[HSE06] TiTaWAl in F-43m, (110) surface, 4.5 Å film: vacuum work function = 4.25 eV
[HSE06] Cu3In(0001) surface in P63/mmc, 8.6 Å film: vacuum work function = 4.56 eV